Computed values

Crystal & Case & Method & Kinetic energy of the Ti along the normal (at 8.86 fs) [eV] & Kinetic energy of the Ti along the normal (at 18.52 fs) [eV] & Kinetic energy of the Ti along the normal (at 27.3 fs) [eV] & Kinetic energy of the Ti along the normal (at 39.45 fs) [eV] & Kinetic energy of the Ti along the normal (at 54.19 fs) [eV] & Kinetic energy of the Ti along the normal (at 68.17 fs) [eV] \\
\hline
initially bare TiN(100) surface with N replaced by 3 F (1.4 per nm²) & recoil ejection of Ti from the surface, Ti launched straight out along the surface normal, E$_{recoil}$ = 9.235 eV, 4×Ti-N + 1×Ti-F bonds, 2.04 Å under the highest atom, A = 0.71 nm², T = 0 K, one run & r2SCAN molecular dynamics & 8.07 & 7.06 & 5.69 & 3.93 & 2.65 & 2.13 \\